[RPBE on r2SCAN+rVV10 geometries] free-standing monolayer 1H-MoS2 at 2% biaxial tension with two S vacancies, one in each face and as close as possible, plus one adsorbed Pd atom (remark: not checked against measurements): permeation barrier across the sheet, referenced to the landing site = 2.87 eV
[transition-state theory on rev-vdW-DF2//r2SCAN+rVV10] hydroxylated m-ZrO2(-111) (4.5 bridging OH nm⁻²), reaction O-Zr(C5H5)(NMe2)2* + O3 → O-Zr(NMe2)2(C5H5O3)* (oxidant's insertion; following O-H* + ZrCp(NMe2)3 → O-Zr(C5H5)(NMe2)2* + HNMe2; the grafted Zr is bonded to two O of the surface), 1.33 nm² cell (remark: not checked against measurements; a higher saddle may lie on the way; an electron probably moves on adsorption; one determinant describes ozone poorly; the surface has already gained unpaired spins): log10 k_ads→TS (k in s⁻¹) at 100 °C = -1.4, log10 k_ads→TS (k in s⁻¹) at 200 °C = 1.8, log10 k_ads→TS (k in s⁻¹) at 300 °C = 3.8, log10 k_ads→TS (k in s⁻¹) at 400 °C = 5.3
[r2SCAN+rVV10//rev-vdW-DF2] the reaction SiClN(CH3)2* → SiN(CH3)2* + Cl* on Si/Ti-terminated Ti5Si3(0001) (remark: the same calculation in rev-vdW-DF2 missed its lab check; run without spin, with rev-vdW-DF2's change with spin added; the program warned about an electronic state): transition-state energy relative to the adsorbed reactant = 1.37 eV
[DFT (r2SCAN)] rock-salt LaSe (Fm-3m), r2SCAN structure (remark: without dispersion, so weakly bound layers or chains may lie too far apart): ρ₀λ product (constant mean free path approximation) = 12.3 ×10⁻¹⁶ Ω m²
[scalar-relativistic MP2] pair of neutral Si and Se atoms in vacuum, lowest electronic state found, head-on collision, by centre-of-mass energy (remark: not checked against measurements): distance of closest approach r0 at E = 1 eV = 1.567 Å, distance of closest approach r0 at E = 3 eV = 1.521 Å, distance of closest approach r0 at E = 10 eV = 1.407 Å, distance of closest approach r0 at E = 30 eV = 1.224 Å, distance of closest approach r0 at E = 100 eV = 0.949 Å, distance of closest approach r0 at E = 300 eV = 0.710 Å
[transition-state theory on ωB97M(2)//PBE0-D3(BJ)] the gas-phase reaction AlH2Et → AlH + C2H6 (remark: not checked against measurements): log10(k∞/s⁻¹) at 200 °C = -16.0, log10(k∞/s⁻¹) at 300 °C = -11.0, log10(k∞/s⁻¹) at 400 °C = -7.4
[DFT (LDA)] 5-layer stack of BN in Ab Ca Ab Bc Ca stacking, sites lettered from the bottom, anions in capitals (remark: not checked against measurements): calculated band gap Eg = 3.9 eV
[PBEsol (partly with r2SCAN force constants) + T-matrix and Boltzmann transport] rutile stannic oxide, iron on the tin site (FeSn), charge +1, 3 unpaired electrons, no free-carrier scattering, 1e20 defects/cm³, 300 K, relaxation-time approximation (remark: the same calculation in r2SCAN missed its lab check on dopants that give free carriers; the defect's scattering is probably a little low; leaves out scattering by the defect's spin or reorientation; the change in the bonds probably reaches beyond the atoms calculated; sensitive to a small gap between the defect's levels): 50% accumulation frequency of the lattice thermal conductivity = 2.6 THz, mean free path below which phonons carry 50% of the heat = 66 nm